ωB97M-V/SMD//B3LYP-D4 predicts that the aqueous cleavage of the Hf-O bond of Hf(OH)3-OHf(OH)3 (a cluster model of HfO2) by HF2⁻ with NH4⁺ (3 further explicit waters, etchant at 1 mol/L, its parts already together, a path on which the metal first binds the new group) (remark: this method missed its lab check; includes the metal's uptake of water; the metal may hold too few waters; forms with a further bridge, which can be much lower, were left out) has a Gibbs energy of the reactant complex relative to the separated reactants (25 °C) of -85.3 kJ/mol, a Gibbs energy of the first transition state relative to the separated reactants (Hf-F forms, 25 °C) of -68.0 kJ/mol, a Gibbs energy of the intermediate relative to the separated reactants (with the bond whole and a new group other than water on the metal, 25 °C) of -168.2 kJ/mol, a Gibbs energy of the second transition state relative to the separated reactants (Hf-O breaks, 25 °C) of -96.0 kJ/mol and a Gibbs energy of the product complex relative to the separated reactants (25 °C) of -124.9 kJ/mol.

r2SCAN-D4/SMD//B3LYP-D4 predicts that HF-induced Si–Si bond scission in the silicon model cluster Si(OH)3–SiH3 in the aqueous phase (1 further explicit water, etchant at 1 mol/L, associative path) (remark: this method missed its lab check) has a Gibbs energy of the reactant complex relative to the separated reactants (25 °C) of 13.0 kJ/mol, a Gibbs energy of the first transition state relative to the separated reactants (Si-F forms and 2 H transfers, 25 °C) of 69.4 kJ/mol, a Gibbs energy of the intermediate relative to the separated reactants (adduct, 25 °C) of 15.6 kJ/mol, a Gibbs energy of the second transition state relative to the separated reactants (Si-Si breaks and H transfer, 25 °C) of 92.1 kJ/mol and a Gibbs energy of the product complex relative to the separated reactants (25 °C) of -112.3 kJ/mol.

r2SCAN-D4/SMD//B3LYP-D4 predicts that the aqueous cleavage of the Al-O bond of [Al(OH)3-OSi(OH)3]⁻ (a cluster model of a silicate of Al) by F⁻ (3 further explicit waters, etchant at 1 mol/L, a path on which the metal first binds the new group) (remark: this method missed its lab check; continuum solvation is poor at so high a charge; includes the metal's uptake of water; the metal may hold too few waters; forms with a further bridge, which can be much lower, were left out) has a Gibbs energy of the reactant complex relative to the separated reactants (25 °C) of 8.2 kJ/mol, a Gibbs energy of the first transition state relative to the separated reactants (Al-F forms, 25 °C) of 27.6 kJ/mol, a Gibbs energy of the intermediate relative to the separated reactants (with the bond whole and a new group other than water on the metal, 25 °C) of 10.8 kJ/mol, a Gibbs energy of the second transition state relative to the separated reactants (Al-O breaks, 25 °C) of 41.8 kJ/mol and a Gibbs energy of the product complex relative to the separated reactants (25 °C) of 23.8 kJ/mol.

r2SCAN-D4/SMD//B3LYP-D4 predicts that Si–Si oxidation by HO2⁻(aq) in silicon modeled as the Si(SiH3)2(OH)-SiH3 cluster (no further explicit waters, etchant at 1 mol/L, multistep oxidation) (remark: this method missed its lab check; with so few waters the separated reactants lie too high, so the etchant seems too reactive) has a Gibbs energy of the reactant complex relative to the separated reactants (25 °C) of -42.8 kJ/mol, a Gibbs energy of the first transition state relative to the separated reactants (Si-O forms and H transfer, 25 °C) of 3.5 kJ/mol, a Gibbs energy of the intermediate relative to the separated reactants (adduct, 25 °C) of -42.3 kJ/mol, a Gibbs energy of the second transition state relative to the separated reactants (Si-O forms, Si-Si breaks, O-O breaks and H transfer, 25 °C) of -42.5 kJ/mol and a Gibbs energy of the product complex relative to the separated reactants (25 °C) of -544.9 kJ/mol.

ωB97M-V/C-PCM//B3LYP-D4 gives the aqueous cleavage of the Ge-Si bond of Ge(OSiH3)2(SiH3)-SiH3 (a cluster model of SiGe under its native oxide) by HF2⁻ (3 further explicit waters, etchant at 1 mol/L, associative path) (remark: this method missed its lab check) a Gibbs energy of the reactant complex relative to the separated reactants (25 °C) of 27.5 kJ/mol, a Gibbs energy of the first intermediate relative to the separated reactants (adduct, 25 °C) of 33.3 kJ/mol, a Gibbs energy of the second intermediate relative to the separated reactants (with the bond broken and a new group on the center, 25 °C) of 137.8 kJ/mol and a Gibbs energy of the product complex relative to the separated reactants (25 °C) of -32.1 kJ/mol.

PBE0-D3(BJ)/SMD//B3LYP-D4 predicts that Si–H scission in Si native oxide by HF(aq) (cluster model: Si(OSiH3)3-H) (3 further explicit waters, etchant at 1 mol/L, associative path) (remark: this method missed its lab check) has a Gibbs energy of the reactant complex relative to the separated reactants (25 °C) of 37.6 kJ/mol, a Gibbs energy of the first transition state relative to the separated reactants (Si-F forms and H transfer, 25 °C) of 64.3 kJ/mol, a Gibbs energy of the intermediate relative to the separated reactants (adduct, 25 °C) of 56.5 kJ/mol, a Gibbs energy of the second transition state relative to the separated reactants (Si-H breaks and 2 H transfers, 25 °C) of 79.4 kJ/mol and a Gibbs energy of the product complex relative to the separated reactants (25 °C) of -54.7 kJ/mol.

r2SCAN-D4/SMD//B3LYP-D4 gives water-induced Si–O bond scission in aqueous Si(OH)3-OSi(OH)F2 (a molecular model of SiO2) (3 further explicit waters, in pure water, associative path) (remark: this method missed its lab check) a Gibbs energy of the reactant complex relative to the separated reactants (25 °C) of -9.1 kJ/mol, a Gibbs energy of the intermediate relative to the separated reactants (adduct, 25 °C) of 54.5 kJ/mol and a Gibbs energy of the product complex relative to the separated reactants (25 °C) of 3.0 kJ/mol.

ωB97M-V/SMD//B3LYP-D4 predicts that the TaO(OH)2-OTaO(OH)2 + HF2⁻ + NH4⁺ reaction (aqueous, Ta-O cleavage, Ta2O5 cluster model) (3 further explicit waters, etchant at 1 mol/L, its parts already together, a path on which the metal first binds the new group) (remark: this method missed its lab check; includes the metal's uptake of water; the metal may hold too few waters; forms with a further bridge, which can be much lower, were left out) has a Gibbs energy of the reactant complex relative to the separated reactants (25 °C) of -45.0 kJ/mol, a Gibbs energy of the first transition state relative to the separated reactants (Ta-F forms, 25 °C) of -40.3 kJ/mol, a Gibbs energy of the first intermediate relative to the separated reactants (with the bond whole and a new group other than water on the metal, 25 °C) of -106.8 kJ/mol, a Gibbs energy of the second transition state relative to the separated reactants (Ta-F forms, 25 °C) of -85.6 kJ/mol, a Gibbs energy of the second intermediate relative to the separated reactants (with the bond whole and a new group other than water on the metal, 25 °C) of -159.9 kJ/mol and a Gibbs energy of the third transition state relative to the separated reactants (3 H transfers, 25 °C) of -98.3 kJ/mol.

ωB97M-V/SMD//B3LYP-D4 gives the aqueous oxidation of the Si-Sb bond of SiH2(OH)-SbH2 (a cluster model of antimony-doped silicon) by HO2⁻ (3 further explicit waters, etchant at 1 mol/L, multistep oxidation) (remark: this method missed its lab check) a Gibbs energy of the reactant complex relative to the separated reactants (25 °C) of -10.0 kJ/mol, a Gibbs energy of the first transition state relative to the separated reactants (Si-O forms, 25 °C) of 22.3 kJ/mol, a Gibbs energy of the intermediate relative to the separated reactants (adduct, 25 °C) of -9.8 kJ/mol, a Gibbs energy of the second transition state relative to the separated reactants (Sb-O forms, Si-Sb breaks and O-O breaks, 25 °C) of 16.7 kJ/mol and a Gibbs energy of the product complex relative to the separated reactants (25 °C) of -420.9 kJ/mol.

r2SCAN-D4/SMD//B3LYP-D4 predicts that the aqueous cleavage of the Si-N bond of Si(NHSiH3)3-NH2 (a cluster model of silicon nitride) by HO2⁻ (keeping its O-O bond) (3 further explicit waters, etchant at 1 mol/L, associative path) (remark: this method missed its lab check) has a Gibbs energy of the reactant complex relative to the separated reactants (25 °C) of 3.6 kJ/mol, a Gibbs energy of the first transition state relative to the separated reactants (Si-O forms, 25 °C) of 45.3 kJ/mol, a Gibbs energy of the first intermediate relative to the separated reactants (adduct, 25 °C) of 28.5 kJ/mol, a Gibbs energy of the second transition state relative to the separated reactants (H transfer, 25 °C) of 37.6 kJ/mol, a Gibbs energy of the second intermediate relative to the separated reactants (adduct, 25 °C) of 4.7 kJ/mol and a Gibbs energy of the third transition state relative to the separated reactants (Si-O forms, 25 °C) of 41.3 kJ/mol.

LC-ωPBE-D3(BJ)/SMD//B3LYP-D4 gives aqueous Si-O scission with OH⁻ as the etching species (Si(OH)2F-OSi(OH)3 cluster for SiO2) (1 further explicit water, etchant at 1 mol/L, associative path) (remark: this method missed its lab check; with so few waters the separated reactants lie too high, so the etchant seems too reactive) a Gibbs energy of the reactant complex relative to the separated reactants (25 °C) of -59.2 kJ/mol, a Gibbs energy of the first transition state relative to the separated reactants (Si-O forms and H transfer, 25 °C) of -19.2 kJ/mol, a Gibbs energy of the intermediate relative to the separated reactants (adduct, 25 °C) of -58.6 kJ/mol, a Gibbs energy of the second transition state relative to the separated reactants (Si-O breaks, 25 °C) of -18.4 kJ/mol and a Gibbs energy of the product complex relative to the separated reactants (25 °C) of -43.9 kJ/mol.

PBE0-D3(BJ)/SMD//B3LYP-D4 predicts that the aqueous oxidation of the Si-Si bond of SiH2(OH)-SiH3 (a cluster model of silicon) by H2O2 (3 further explicit waters, etchant at 1 mol/L, multistep oxidation) (remark: this method missed its lab check) has a Gibbs energy of the reactant complex relative to the separated reactants (25 °C) of 18.0 kJ/mol, a Gibbs energy of the first transition state relative to the separated reactants (Si-O forms and 2 H transfers, 25 °C) of 68.9 kJ/mol, a Gibbs energy of the first intermediate relative to the separated reactants (adduct, 25 °C) of 67.1 kJ/mol, a Gibbs energy of the second transition state relative to the separated reactants (2 H transfers, 25 °C) of 67.9 kJ/mol, a Gibbs energy of the second intermediate relative to the separated reactants (adduct, 25 °C) of 39.5 kJ/mol and a Gibbs energy of the third transition state relative to the separated reactants (Si-O forms, Si-Si breaks, O-O breaks and H transfer, 25 °C) of 74.0 kJ/mol.

LC-ωPBE-D3(BJ)/SMD//B3LYP-D4 predicts that Ge-Ge bond oxidation by HO2⁻ in water (Ge cluster model GeH(GeH3)F-GeH3) (3 further explicit waters, etchant at 1 mol/L, multistep oxidation) (remark: this method missed its lab check) has a Gibbs energy of the reactant complex relative to the separated reactants (25 °C) of 21.9 kJ/mol, a Gibbs energy of the intermediate relative to the separated reactants (adduct, 25 °C) of -9.4 kJ/mol, a Gibbs energy of the second transition state relative to the separated reactants (Ge-O forms, Ge-Ge breaks and O-O breaks, 25 °C) of 103.3 kJ/mol and a Gibbs energy of the product complex relative to the separated reactants (25 °C) of -377.0 kJ/mol.

PBE0-D3(BJ)/SMD//B3LYP-D4 predicts that aqueous Si–N bond cleavage in Si(NH2)2F-NH2 (Si3N4 cluster model) by H2O with the assistance of H3PO4 (3 further explicit waters, etchant at 1 mol/L, associative path) (remark: this method missed its lab check) has a Gibbs energy of the reactant complex relative to the separated reactants (25 °C) of -1.7 kJ/mol, a Gibbs energy of the first transition state relative to the separated reactants (Si-O forms, 25 °C) of 13.0 kJ/mol, a Gibbs energy of the first intermediate relative to the separated reactants (adduct, 25 °C) of -12.1 kJ/mol, a Gibbs energy of the second intermediate relative to the separated reactants (adduct, 25 °C) of -4.6 kJ/mol, a Gibbs energy of the second transition state relative to the separated reactants (2 H transfers, 25 °C) of -11.2 kJ/mol and a Gibbs energy of the third intermediate relative to the separated reactants (adduct, 25 °C) of -74.7 kJ/mol.

LC-ωPBE-D3(BJ)/SMD//B3LYP-D4 predicts that HF2⁻ attack on SiCl3-Cl in water leading to Si–Cl cleavage (3 further explicit waters, etchant at 1 mol/L, associative path) (remark: this method missed its lab check) has a Gibbs energy of the reactant complex relative to the separated reactants (25 °C) of 36.2 kJ/mol, a Gibbs energy of the first transition state relative to the separated reactants (Si-F forms, 25 °C) of 50.6 kJ/mol, a Gibbs energy of the intermediate relative to the separated reactants (adduct, 25 °C) of -14.7 kJ/mol, a Gibbs energy of the second transition state relative to the separated reactants (Si-Cl breaks, 25 °C) of -0.4 kJ/mol and a Gibbs energy of the product complex relative to the separated reactants (25 °C) of -68.4 kJ/mol.

PBE0-D3(BJ)/SMD//B3LYP-D4 gives the aqueous cleavage of the Si-O bond of Si(CH3)2(OSi(CH3)3)-OSi(CH3)3 by acid hydrolysis with H3O⁺ (3 further explicit waters, etchant at 1 mol/L, direct path with no adduct) (remark: this method missed its lab check; probably too high, as the hydronium must stay beside the bond) a Gibbs energy of the reactant complex relative to the separated reactants (25 °C) of 19.5 kJ/mol and a Gibbs energy of the product complex relative to the separated reactants (25 °C) of 30.9 kJ/mol.

PBE0-D3(BJ)/SMD//B3LYP-D4 predicts that the aqueous cleavage of the Si-O bond of SiH(OH)2-OSiH3 (a cluster model of hydrogen silsesquioxane) by water (helped by H3PO4) (3 further explicit waters, etchant at 1 mol/L, associative path) (remark: this method missed its lab check) has a Gibbs energy of the reactant complex relative to the separated reactants (25 °C) of 5.9 kJ/mol, a Gibbs energy of the first intermediate relative to the separated reactants (adduct, 25 °C) of 56.4 kJ/mol, a Gibbs energy of the second intermediate relative to the separated reactants (adduct, 25 °C) of 74.9 kJ/mol and a Gibbs energy of the product complex relative to the separated reactants (25 °C) of 26.8 kJ/mol.

PBE0-D3(BJ)/SMD//B3LYP-D4 gives the aqueous cleavage of the Si-Si bond of Si(SiH3)2(OH)-SiH3 (a cluster model of silicon) by F⁻ (no further explicit waters, etchant at 1 mol/L, associative path) (remark: this method missed its lab check; with so few waters the separated reactants lie too high, so the etchant seems too reactive) a Gibbs energy of the reactant complex relative to the separated reactants (25 °C) of -42.8 kJ/mol, a Gibbs energy of the first transition state relative to the separated reactants (Si-F forms, 25 °C) of -9.5 kJ/mol, a Gibbs energy of the first intermediate relative to the separated reactants (adduct, 25 °C) of -41.2 kJ/mol, a Gibbs energy of the second transition state relative to the separated reactants (Si-Si breaks, 25 °C) of -10.0 kJ/mol, a Gibbs energy of the second intermediate relative to the separated reactants (with the bond broken and a new group on the center, 25 °C) of -21.3 kJ/mol and a Gibbs energy of the third transition state relative to the separated reactants (H transfer, 25 °C) of -22.1 kJ/mol.

r2SCAN-D4/SMD//B3LYP-D4 predicts that the aqueous cleavage of the Si-N bond of Si(SiH3)(NH2)2-NHSiH3 (a cluster model of silicon-rich nitride) by water (3 further explicit waters, in pure water, associative path) (remark: this method missed its lab check) has a Gibbs energy of the reactant complex relative to the separated reactants (25 °C) of 9.5 kJ/mol, a Gibbs energy of the first transition state relative to the separated reactants (Si-O forms, 25 °C) of 62.1 kJ/mol, a Gibbs energy of the first intermediate relative to the separated reactants (adduct, 25 °C) of -14.7 kJ/mol, a Gibbs energy of the second transition state relative to the separated reactants (H transfer, 25 °C) of 17.0 kJ/mol, a Gibbs energy of the second intermediate relative to the separated reactants (adduct, 25 °C) of 17.8 kJ/mol and a Gibbs energy of the third intermediate relative to the separated reactants (adduct, 25 °C) of 2.7 kJ/mol.

PBE0-D3(BJ)/SMD//B3LYP-D4 predicts that the aqueous cleavage of the Si-O bond of Si(CH3)3-OSi(OH)3 (a cluster model of a silylated oxide or low-k film) by acid hydrolysis with H3O⁺ (3 further explicit waters, etchant at 1 mol/L, direct path with no adduct) (remark: this method missed its lab check; probably too high, as the hydronium must stay beside the bond) has a Gibbs energy of the reactant complex relative to the separated reactants (25 °C) of 18.2 kJ/mol, a Gibbs energy of the transition state relative to the separated reactants (Si-O forms, Si-O breaks and H transfer, 25 °C) of 99.1 kJ/mol and a Gibbs energy of the product complex relative to the separated reactants (25 °C) of 37.4 kJ/mol.

PBE0-D3(BJ)/SMD//B3LYP-D4 gives the aqueous cleavage of the B-O bond of B(OH)2-OSi(OH)3 (a cluster model of borosilicate glass) by HF with HCl (3 further explicit waters, etchant at 1 mol/L, its parts already together, associative path) (remark: this method missed its lab check) a Gibbs energy of the reactant complex relative to the separated reactants (25 °C) of 17.7 kJ/mol, a Gibbs energy of the first transition state relative to the separated reactants (B-F forms and H transfer, 25 °C) of 36.5 kJ/mol, a Gibbs energy of the first intermediate relative to the separated reactants (adduct, 25 °C) of 24.3 kJ/mol, a Gibbs energy of the second intermediate relative to the separated reactants (adduct, 25 °C) of 25.2 kJ/mol, a Gibbs energy of the third transition state relative to the separated reactants (B-O breaks, 25 °C) of 32.2 kJ/mol and a Gibbs energy of the product complex relative to the separated reactants (25 °C) of 10.6 kJ/mol.

PBE0-D3(BJ)/SMD//B3LYP-D4 predicts that the aqueous cleavage of the Ge-H bond of Ge(GeH3)2F-H (a cluster model of germanium) by HF2⁻ (3 further explicit waters, etchant at 1 mol/L, associative path) (remark: this method missed its lab check) has a Gibbs energy of the reactant complex relative to the separated reactants (25 °C) of 28.1 kJ/mol, a Gibbs energy of the intermediate relative to the separated reactants (adduct, 25 °C) of 29.7 kJ/mol, a Gibbs energy of the second transition state relative to the separated reactants (Ge-H breaks and H transfer, 25 °C) of 117.8 kJ/mol and a Gibbs energy of the product complex relative to the separated reactants (25 °C) of 16.1 kJ/mol.

ωB97M-V/SMD//B3LYP-D4 gives Si–Sn bond oxidation in SiF3-SnH3 (SiGeSn model cluster) by aqueous HO2⁻ (3 further explicit waters, etchant at 1 mol/L, multistep oxidation) (remark: this method missed its lab check) a Gibbs energy of the reactant complex relative to the separated reactants (25 °C) of 17.4 kJ/mol, a Gibbs energy of the first transition state relative to the separated reactants (Si-O forms and H transfer, 25 °C) of 19.5 kJ/mol, a Gibbs energy of the first intermediate relative to the separated reactants (adduct, 25 °C) of -59.2 kJ/mol, a Gibbs energy of the second transition state relative to the separated reactants (Si-Sn breaks, 25 °C) of -37.3 kJ/mol, a Gibbs energy of the second intermediate relative to the separated reactants (with the bond broken and a new group on the center, 25 °C) of -58.1 kJ/mol and a Gibbs energy of the third intermediate relative to the separated reactants (with the bond broken and a new group on the center, 25 °C) of -49.1 kJ/mol.

ωB97M-V/C-PCM//B3LYP-D4 gives the aqueous cleavage of the Si-O bond of Si(OSiH3)(CH3)2-OSiH3 (a cluster model of a low-k organosilicate) by HF2⁻ (3 further explicit waters, etchant at 1 mol/L, associative path) (remark: this method missed its lab check) a Gibbs energy of the reactant complex relative to the separated reactants (25 °C) of 37.5 kJ/mol, a Gibbs energy of the first transition state relative to the separated reactants (Si-F forms, 25 °C) of 85.8 kJ/mol, a Gibbs energy of the intermediate relative to the separated reactants (adduct, 25 °C) of 59.7 kJ/mol, a Gibbs energy of the second transition state relative to the separated reactants (Si-O breaks and H transfer, 25 °C) of 75.8 kJ/mol and a Gibbs energy of the product complex relative to the separated reactants (25 °C) of 44.9 kJ/mol.